We ran r²SCAN+rVV10 on monoclinic C$_{12}$H$_{8}$O$_{2}$S in P2$_{1}$, no. 4 and found that its field gradient Vzz (S) is 15.7 ×10²¹ V/m², its field gradient's asymmetry (S) is 0.41, its quadrupole coupling size (S) is 26.4 MHz and its highest NQR line (S) is 13.6 MHz.

When SrCa4Ir in Immm is calculated with r²SCAN, the field gradient Vzz (Sr) is -1.20 ×10²¹ V/m², the field gradient's asymmetry (Sr) is 0.41, the quadrupole coupling size (Sr) is 8.83 MHz and the highest NQR line (Sr) is 1.45 MHz.

We ran r²SCAN on tetragonal BaMg$_{2}$GaGe (barium magnesium gallium germanide) in I4mm, no. 107 and found that its field gradient Vzz (Ba) is 6.53 ×10²¹ V/m², its field gradient's asymmetry (Ba) is 0.00, its quadrupole coupling size (Ba) is 37.3 MHz, its highest NQR line (Ba) is 18.6 MHz, its field gradient Vzz (Mg) is -0.66 ×10²¹ V/m² and its field gradient's asymmetry (Mg) is 0.30.

We ran r²SCAN on monoclinic CaZn$_{2}$F$_{6}$ (calcium zinc fluoride) in C2/m, no. 12 and found that its field gradient Vzz (Ca) is 3.54 ×10²¹ V/m², its field gradient's asymmetry (Ca) is 0.33, its quadrupole coupling size (Ca) is 3.49 MHz, its highest NQR line (Ca) is 0.739 MHz, its field gradient Vzz (Zn) is -2.31 ×10²¹ V/m² and its field gradient's asymmetry (Zn) is 0.97.

We ran r²SCAN on monoclinic Sn$_{2}$P$_{3}$O$_{10}$ in P2$_{1}$/m, no. 11 and found that its field gradient Vzz (Sn) is -15.7 ×10²¹ V/m² and its field gradient's asymmetry (Sn) is 0.43.

We ran r²SCAN on hexagonal La$_{3}$BeVS$_{7}$ (lanthanum beryllium vanadium sulfide) in P6$_{3}$, no. 173 and found that its field gradient Vzz (La) is 11.9 ×10²¹ V/m², its field gradient's asymmetry (La) is 0.39, its quadrupole coupling size (La) is 59.2 MHz, its highest NQR line (La) is 12.5 MHz, its field gradient Vzz (Be) is 0.036 ×10²¹ V/m² and its field gradient's asymmetry (Be) is 0.18.

We ran r²SCAN on cubic TlFeC$_{3}$O$_{4}$N in P2$_{1}$3, no. 198 and found that its field gradient Vzz (N) is -1.55 ×10²¹ V/m², its field gradient's asymmetry (N) is 0.00, its quadrupole coupling size (N) is 0.767 MHz and its highest NQR line (N) is 0.576 MHz.

We ran r²SCAN+rVV10 on C13H9Cl2N5OS2 in P-1 and found that its field gradient Vzz (O) is -17.7 ×10²¹ V/m², its field gradient's asymmetry (O) is 0.32, its quadrupole coupling size (O) is 11.0 MHz and its highest NQR line (O) is 3.23 MHz.

We ran r²SCAN+rVV10 on TaIBr3 in Immm and found that its field gradient Vzz (Ta) is 7.44 ×10²¹ V/m², its field gradient's asymmetry (Ta) is 0.88, its quadrupole coupling size (Ta) is 570 MHz, its highest NQR line (Ta) is 112 MHz, its field gradient Vzz (I) is -42.9 ×10²¹ V/m² and its field gradient's asymmetry (I) is 0.40.

When monoclinic NiIrCu$_{2}$ intermetallic in C2/m, no. 12 is calculated with r²SCAN, the field gradient Vzz (Ni) is -5.22 ×10²¹ V/m², the field gradient's asymmetry (Ni) is 0.13, the quadrupole coupling size (Ni) is 20.5 MHz, the highest NQR line (Ni) is 10.3 MHz, the field gradient Vzz (Cu) is 1.51 ×10²¹ V/m² and the field gradient's asymmetry (Cu) is 0.80.

When trigonal ScFe$_{8}$Al$_{3}$ intermetallic in P3m1, no. 156 is calculated with r²SCAN, the field gradient Vzz (Sc) is -0.45 ×10²¹ V/m², the field gradient's asymmetry (Sc) is 0.00, the quadrupole coupling size (Sc) is 2.38 MHz and the highest NQR line (Sc) is 0.510 MHz.

When tetragonal NbRhPtZn intermetallic in I$\bar{4}$m2, no. 119 is calculated with r²SCAN, the field gradient Vzz (Nb) is -0.64 ×10²¹ V/m², the field gradient's asymmetry (Nb) is 0.00, the quadrupole coupling size (Nb) is 4.99 MHz, the highest NQR line (Nb) is 0.831 MHz, the field gradient Vzz (Rh) is -2.45 ×10²¹ V/m² and the field gradient's asymmetry (Rh) is 0.00.